First-principles data

DFT (r2SCAN) gives the rhombohedral Co₄NiCu₂(112̄0) surface (space group No. 160) (6.1 Å thick film) a net moment of 1.2 μB per atom.

PET-OMat-S (machine-learned potential) gives the trigonal CaAg₂Se₂(112̄0) surface (space group No. 164) (8.6 Å thick film) a surface energy of 0.4 J/m².